{"compound": "free-standing (111) slab of polar orthorhombic (Pca21) HfO2 with 6 cation layers", "system": "polar axis c, with 1 × (OH⁻ added on the positive face and H⁺ added on the negative face), doped with 1 Si for Hf per 45 Å² cell, dopants in the outermost cation layer at the polarization's negative face", "method": "PBEsol on r2SCAN+rVV10 geometries", "remark": "the same calculation in r2SCAN+rVV10 missed its lab check; includes a lasting rearrangement of the host", "segregation energy from the film's middle (negative if favorable) [eV per Si]": -1.229}